Computed values

Crystal; Symmetry; Functional; Calculated energy band gap [eV]
BSeBr; Pnma; hybrid DFT (HSE06); 2.85
WB2Se3S; P3m1; hybrid DFT (HSE06); 1.64